| formula | space group | case | method | remark | result |
|---|---|---|---|---|---|
| Mn2FeCo5B4 | Cm, #8 | neutral Mn_Co (site 4 of 5), vs. pure elements, 36 atoms/cell | optPBE-vdW | doubtful: it includes the strain energy of another functional's geometry | defect formation energy -0.16 eV |
| SrAgP | P63/mmc, #194 | (11-20) facet, 4.4 Å slab | DFT-HSE06 | - | valence band maximum below the vacuum level 3.69 eV |
| Pd6Al5 | Immm, #71 | - | DFT-PBEsol | - | calculated band gap Eg 0.00 eV |
| MnFe2Ge3 | Cmmm | Al substituting for Ge (site 2 of 2), 1 in 18 | DFT-PBEsol | - | substitution energy -0.23 eV |